Q: What does HSE06 on r²SCAN geometries give for an extra Ca atom in hydrogenated amorphous silicon carbonitride (SiCN:H) with 21% H (mean over cells' lowest sites) (remark: not checked against measurements; the glass is a bond-switching model; the guest binds to a flaw of the glass in some cells; a charge between them is left out, as it didn't stay on the guest)?
A: The transition level ε(+2/0) measured from the VBM is 1.30 eV.

Task: estimate the HSE06 result for a bismuth-on-molybdenum substitution (Bi_Mo) in 2H-molybdenum diselenide [No. 194] (remark: not converged with the cell's size; spin-orbit coupling matters here, and is left out; a charge may not be stable; this method missed its lab check).
Answer: transition level ε(-1/-2) measured from the VBM 1.18 eV and transition level ε(-1/-2) measured down from the CBM 0.23 eV

Task: estimate the HSE06 result for an interstitial lithium atom complexed with platinum on a lattice site (Li_i–Pt_Si) in diamond cubic silicon [No. 227] (net spin 1 μB at charge 0 and 2 μB at charge -1) (remark: the spin is unsure).
Answer: transition level ε(0/-1) measured from the VBM 0.91 eV and transition level ε(0/-1) measured down from the CBM 0.23 eV

Q: What does r²SCAN with HSE06 band edges give for an interstitial iron atom (Fe_i) in alpha-quartz germania (remark: a lower state may be missing; less sure for a partly filled d or f shell; an unsure finite-size correction; the host's gap may be too narrow)?
A: The transition level ε(+3/+2) measured from the VBM is 1.36 eV and the transition level ε(+3/+2) measured down from the CBM is 4.13 eV.

Q: What does r²SCAN+rVV10 with HSE06 band edges + a hydrogenic model with r²SCAN's band mass give for a lithium-on-lead substitution (Li_Pb) in galena (lead(II) sulfide) [No. 225] (remark: spin-orbit coupling matters here, and is left out; this method missed its lab check)?
A: The transition level ε(0/-1) measured from the VBM is 0.00 eV and the transition level ε(0/-1) measured down from the CBM is 0.80 eV.

Q: What does DD-RSH-CAM + a hydrogenic model with r²SCAN's band mass give for an interstitial silver atom (Ag_i) in zinc-blende cadmium sulphide (remark: a lower state may be missing; less sure for a partly filled d or f shell; this method missed its lab check)?
A: The transition level ε(+1/0) measured from the VBM is 2.65 eV and the transition level ε(+1/0) measured down from the CBM is 0.03 eV.

Task: estimate the HSE06 result for a chromium-on-aluminum substitution (Cr_Al) in rhombohedral LAO (net spin 1 μB at charge +2 and 2 μB at charge +1).
Answer: transition level ε(+2/+1) measured from the VBM 0.43 eV and transition level ε(+2/+1) measured down from the CBM 5.03 eV

Q: What does r²SCAN give for a missing silicon atom complexed with a phosphorus-on-silicon substitution (v_Si–P_Si) in alpha-quartz silica (net spin 1 μB at charge 0 and 0 μB at charge -1, in a metastable form at charge -1) (remark: this method missed its lab check)?
A: The transition level ε(0/-1) measured from the VBM is 2.16 eV and the transition level ε(0/-1) measured down from the CBM is 4.45 eV.

Task: estimate the DD-r²SCAN result for a tin-on-hafnium substitution complexed with a barium-on-hafnium substitution (Sn_Hf–Ba_Hf) in baddeleyite-type hafnia (in its lowest form at each charge) (remark: not checked against measurements).
Answer: transition level ε(-1/-2) measured from the VBM 2.22 eV, linear pressure coefficient of ε(-1/-2) − E_VBM 17 meV/GPa and d(E_C − E_T)/dp, -1/-2 level -9 meV/GPa

Q: What does r²SCAN give for B on Mg's site next to Sc on Mg's site in MgO [Fm-3m] (in its lowest form at each charge) (remark: not checked against measurements)?
A: The transition level ε(+1/0) measured from the VBM is 5.02 eV, the linear pressure coefficient of ε(+1/0) − E_VBM is 30 meV/GPa and the d(E_C − E_T)/dp, +1/0 level is 31 meV/GPa.

Q: What does HSE06 give for a titanium-on-hafnium substitution complexed with a fluorine-on-oxygen substitution (Ti_Hf–F_O) in HZO [No. 7] (an ordered alloy, in its lowest form at each charge) (remark: its two charges lie on unlike sites or axes; not checked against measurements)?
A: The transition level ε(+1/0) measured from the VBM is 3.37 eV, the linear pressure coefficient of ε(+1/0) − E_VBM is 16 meV/GPa and the d(E_C − E_T)/dp, +1/0 level is -5 meV/GPa.

Task: estimate the r²SCAN+rVV10 with HSE06 band edges result for a chromium-on-gallium substitution (Cr_Ga) in tetragonal GaAlSb2 [No. 115] (an ordered alloy) (remark: spin-orbit coupling matters here, and is left out; less sure for a partly filled d or f shell; this method missed its lab check).
Answer: transition level ε(0/-1) measured from the VBM 0.59 eV and transition level ε(0/-1) measured down from the CBM 0.50 eV

Q: What does HSE06 give for a rhenium-on-lithium substitution (Re_Li) in rhombohedral lithium niobate [No. 161] (remark: spin-orbit coupling matters here, and is left out; less sure for a partly filled d or f shell; an unsure finite-size correction; the host's gap is unsure)?
A: The transition level ε(+6/+5) measured from the VBM is 1.99 eV and the transition level ε(+6/+5) measured down from the CBM is 3.14 eV.

Task: estimate the G0W0 from r²SCAN + r²SCAN relaxation energies result for a phosphorus-on-aluminum substitution (P_Al) in cubic InAl3As4 [No. 215] (an ordered alloy) (remark: a charge may not be stable; not converged with the cell's size; not checked against measurements).
Answer: transition level ε(-1/-2) measured from the VBM 2.27 eV

Task: estimate the HSE06 result for a ruthenium-on-silicon substitution (Ru_Si) in orthorhombic silicon carbodiimide nitride [No. 41] (remark: less sure for a partly filled d or f shell; the carriers may be the host's own; a charge may not be stable; the host's gap may be too narrow).
Answer: transition level ε(-1/-2) measured from the VBM 4.37 eV, transition level ε(-1/-2) measured down from the CBM 1.41 eV, transition level ε(-2/-3) measured from the VBM 5.40 eV and transition level ε(-2/-3) measured down from the CBM 0.38 eV

Q: What does DD-r²SCAN give for a phosphorus-on-selenium substitution (P_Se) in zinc-blende ZnSe [No. 216] (in its lowest form at each charge) (remark: not checked against measurements)?
A: The transition level ε(+1/0) measured from the VBM is 0.24 eV, the linear pressure coefficient of ε(+1/0) − E_VBM is -118 meV/GPa and the d(E_C − E_T)/dp, +1/0 level is 188 meV/GPa.

Task: estimate the DD-RSH-CAM result for a nickel-on-germanium substitution (Ni_Ge) in cristobalite-like germanium diselenide [No. 122] (remark: less sure for a partly filled d or f shell; this method missed its lab check).
Answer: transition level ε(+1/-1) measured from the VBM 0.52 eV, transition level ε(+1/-1) measured down from the CBM 2.33 eV, transition level ε(-1/-2) measured from the VBM 1.15 eV and transition level ε(-1/-2) measured down from the CBM 1.70 eV

Task: estimate the r²SCAN result for a missing aluminum atom complexed with a scandium-on-aluminum substitution (v_Al–Sc_Al) in wurtzite aluminum nitride [No. 186] (net spin 2 μB at charge +1 and 3 μB at charge 0, in a metastable form at charge 0) (remark: the spin is unsure; may be a broken-symmetry spin state; the pair isn't bound at some charges; this method missed its lab check).
Answer: transition level ε(+1/0) measured from the VBM 0.29 eV and transition level ε(+1/0) measured down from the CBM 4.62 eV

Q: What does HISS give for a chlorine-on-oxygen substitution (Cl_O) in monoclinic zirconium dioxide [No. 14] (on the O site with 3 Zr neighbours at a mean 2.09 Å, net spin 1 μB at charge +2 and 0 μB at charge +1) (remark: one charge is never the lowest (negative U); the host itself traps this carrier about as well; this method missed its lab check)?
A: The transition level ε(+2/+1) measured from the VBM is 0.89 eV and the transition level ε(+2/+1) measured down from the CBM is 5.25 eV.

Task: estimate the r²SCAN result for one additional Ir atom in an amorphous SiO2 network carrying one OH group per six Si atoms (mean over cells' lowest sites) (remark: not checked against measurements; the glass is a bond-switching model).
Answer: transition level ε(+2/+1) measured from the VBM 0.96 eV, transition level ε(+1/0) measured from the VBM 2.43 eV and transition level ε(0/-1) measured from the VBM 3.88 eV

Task: estimate the G0W0 from r²SCAN + r²SCAN relaxation energies result for a carbon-on-fluorine substitution (C_F) in α-calcium fluoride (remark: a charge may not be stable; an unsure finite-size correction; the host's gap may be too narrow; not converged with the cell's size; not checked against measurements).
Answer: transition level ε(-2/-3) measured from the VBM 11.12 eV

Task: estimate the r²SCAN result for a lithium-on-gallium substitution (Li_Ga) in zinc-blende gallium phosphide (net spin 1 μB at charge -1 and 0 μB at charge -2) (remark: depends on the cell's size; this method missed its lab check).
Answer: transition level ε(-1/-2) measured from the VBM 0.33 eV and transition level ε(-1/-2) measured down from the CBM 1.52 eV

Q: What does r²SCAN with HSE06 band edges give for an interstitial platinum atom (Pt_i) in cubic aluminum phosphide (remark: a lower state may be missing; spin-orbit coupling matters here, and is left out; less sure for a partly filled d or f shell; a charge may not be stable)?
A: The transition level ε(+2/+1) measured from the VBM is 0.20 eV and the transition level ε(+2/+1) measured down from the CBM is 2.09 eV.

Task: estimate the HSE06 result for interstitial Mo in Ge4SeS3 [P-1] (an ordered alloy) (remark: a lower state may be missing; less sure for a partly filled d or f shell; a charge may not be stable; this method missed its lab check).
Answer: transition level ε(+4/+3) measured from the VBM 0.12 eV, transition level ε(+4/+3) measured down from the CBM 1.52 eV, transition level ε(+3/+2) measured from the VBM 0.31 eV, transition level ε(+3/+2) measured down from the CBM 1.33 eV, transition level ε(-2/-4) measured from the VBM 1.51 eV and transition level ε(-2/-4) measured down from the CBM 0.13 eV

Q: What does HSE06 give for an interstitial manganese atom (Mn_i) in cubic GaAl3P4 [No. 215] (an ordered alloy) (remark: a lower state may be missing; less sure for a partly filled d or f shell; this method missed its lab check)?
A: The transition level ε(+2/+1) measured from the VBM is 1.44 eV, the transition level ε(+2/+1) measured down from the CBM is 0.87 eV, the transition level ε(+1/0) measured from the VBM is 2.05 eV and the transition level ε(+1/0) measured down from the CBM is 0.25 eV.

Q: What does HSE06 give for Hf on Al's site next to Hf on Al's site in θ-Al2O3 [C2/m] (in its lowest form at each charge) (remark: the pair may not be bound; its two charges lie on unlike sites or axes; not checked against measurements)?
A: The transition level ε(+2/+1) measured from the VBM is 4.74 eV, the linear pressure coefficient of ε(+2/+1) − E_VBM is 3 meV/GPa and the d(E_C − E_T)/dp, +2/+1 level is 43 meV/GPa.

Q: What does DD-RSH-CAM give for Ti on Bi's site in BiSbTe3 [P2/m] (an ordered alloy) (remark: an unsure finite-size correction; spin-orbit coupling matters here, and is left out; less sure for a partly filled d or f shell; a charge may not be stable; this method missed its lab check)?
A: The transition level ε(0/-1) measured from the VBM is 0.44 eV and the transition level ε(0/-1) measured down from the CBM is 0.03 eV.

Task: estimate the r²SCAN result for a gallium-vacancy complex (v_Ge–Ga_Ge) in diamond-cubic germanium (in its lowest form at each charge) (remark: the spin is unsure).
Answer: transition level ε(0/-1) measured from the VBM 0.04 eV, linear pressure coefficient of ε(0/-1) − E_VBM -1 meV/GPa and d(E_C − E_T)/dp, 0/-1 level 47 meV/GPa

Q: What does r²SCAN with HSE06 band edges give for a nitrogen-on-oxygen substitution (N_O) in bixbyite indium(III) oxide [No. 206] (remark: an unsure finite-size correction; the host's gap may be too narrow; this method missed its lab check)?
A: The transition level ε(+5/+3) measured from the VBM is 0.61 eV and the transition level ε(+5/+3) measured down from the CBM is 1.99 eV.

Q: What does DD-r²SCAN give for a chromium-on-cadmium substitution (Cr_Cd) in zinc-blende cadmium telluride (net spin 4 μB at charge 0 and 5 μB at charge -1)?
A: The transition level ε(0/-1) measured from the VBM is 1.45 eV and the transition level ε(0/-1) measured down from the CBM is 0.35 eV.
Measurements on CdTe (F-43m) find a defect level above the valence band of 1.3 eV (for Cr, single acceptor (0/-)).

Q: What does r²SCAN with HSE06 band edges give for an interstitial silver atom (Ag_i) in cubic STO (remark: a lower state may be missing; less sure for a partly filled d or f shell; the host's gap is unsure)?
A: The transition level ε(+3/+2) measured from the VBM is 1.34 eV, the transition level ε(+3/+2) measured down from the CBM is 1.99 eV, the transition level ε(+2/+1) measured from the VBM is 1.70 eV and the transition level ε(+2/+1) measured down from the CBM is 1.63 eV.

Q: What does r²SCAN+rVV10 with HSE06 band edges give for an interstitial manganese atom (Mn_i) in zinc-blende aluminum antimonide (remark: a lower state may be missing; the guest may have taken a host atom's site; spin-orbit coupling matters here, and is left out; less sure for a partly filled d or f shell)?
A: The transition level ε(+1/-1) measured from the VBM is 1.32 eV and the transition level ε(+1/-1) measured down from the CBM is 0.44 eV.